Computed values

Calculations on Sn3SSe3Te2 in P3m1 with rVV10 yield an elastic stiffness coefficient c33 of 26.95 GPa, an elastic stiffness coefficient c44 of 8.63 GPa and a Poisson's ratio (Voigt–Reuss–Hill average) of 0.330.